vdW-DF3-opt1 run on intermetallic Sr8ZnAg (Cmmm) (remark: doubtful: it includes the strain energy of another functional's geometry) finished: energy of mixing from Sr4Zn and Sr4Ag in the I4/mmm structure = 4.943 meV/atom